Simulation summary

Formula	Case	Functional	Remark	Result
amorphous Al₂O₃ with 7.2 OH/nm²	butanal adsorbed, cell footprint 1.11 nm²	optB88-vdW//r²SCAN+rVV10	not checked against measurements; includes a surface proton's move; one patch of a glass that a learned potential made; the slab has a lower form	molecular adsorption energy (negative if bound) -1.19 eV
gas-phase reaction Zr(nBu)(NMe2)3 → ZrH(NMe2)3 + C4H8	C4H8: 1-butene	transition-state theory on r²SCAN-D4//PBE0-D3(BJ)	not checked against measurements	log10 of the high-pressure rate constant in s⁻¹ (200 °C) -0.8; log10 of the high-pressure rate constant in s⁻¹ (300 °C) 1.6; log10 of the high-pressure rate constant in s⁻¹ (400 °C) 3.3